Computed values

intermetallic MgAg6Sn (space group Pmm2, #25)
functional: r2SCAN meta-GGA
formation energy per atom: -0.04 eV atom⁻¹